Calculations on Na5LiO3 (space group C2/m) with DFT (PBE) yield a volume of 14 Å³ per atom.
With r2SCAN meta-GGA, we obtain for YIrH6 (space group R-3m) a ρ_calc of 7.13 g/cm^3 and a cohesive energy per atom of 3.68 eV per atom.